Task: estimate the DFT (PBE) result for CsMnPt2 [I-42d, No. 122].
Answer: magnetic moment 0.00 μB per atom